Calculated properties

At the PBE level, ZrNb4C2N3 in R-3m, no. 166 shows a formation energy of -0.9 eV/atom. According to PBEsol, Ta3Nb4C7 in C2/m, no. 12 has a formation energy of -0.7 eV/atom. At the PET-OMat-S (machine-learned potential) level, Ga2AlP2N in P3m1, no. 156 shows a formation energy of -0.4 eV/atom. At the r2SCAN level, ordered Si0.5Ge0.5 in I-4m2, no. 119 shows a formation energy of 0.4 eV/atom. According to PBEsol, CoNiRhAl in I-4m2 has a formation energy of -0.3 eV/atom. According to rev-vdW-DF2, TaPt2S6 in C2/m has a formation energy of -0.6 eV/atom. According to PET-MAD-S 1.6 (machine-learned potential), ordered Sn0.5Ge0.5Te in R-3m, no. 166 has a formation energy of -0.1 eV/atom. According to PBE, ScLaInAlO6 in R3, no. 146 (remark: doubtful: it includes the strain energy of another functional's geometry) has a formation energy of -2.8 eV/atom. At the LDA level, RbO in P-62m, no. 189 shows a formation energy of -1.3 eV/atom. Experimentally, Rb2O2 (Immm) has a formation enthalpy of -472 kJ/mol (298 K). At the PBEsol level, Au2HgSiTe4 in I-42m, no. 121 shows a formation energy of 0.0 eV/atom. At the r2SCAN+D3(BJ) level, Hg4SeTe3 in R3m (remark: doubtful: it includes the strain energy of another functional's geometry) shows a formation energy of -0.2 eV/atom. According to PBE, LiGaO2 in Pna21, no. 33 has a formation energy of -2.0 eV/atom. According to LDA, ScGa2AlN4 in P-42m, no. 111 (remark: doubtful: it includes the strain energy of another functional's geometry) has a formation energy of -1.3 eV/atom. At the PBEsol level, Pt3NiSi4 in Pm shows a formation energy of -0.7 eV/atom. At the LDA level, AlBNP in P-6m2, no. 187 shows a formation energy of -0.5 eV/atom. At the LDA level, VSn2NbSe8 in P2/m, no. 10 (remark: doubtful: it includes the strain energy of another functional's geometry) shows a formation energy of -0.5 eV/atom.